DFT results

Ti2AlC MAX phase [P63/mmc], +2% biaxial strain in the (0001) plane / CHGNet 0.3.0 (machine-learned potential) / V/N 14.2 Å^3/atom
half-Heusler TiCoAs / LDA / lowest optical phonon frequency at Γ (imaginary shown as negative) 266.5 cm-1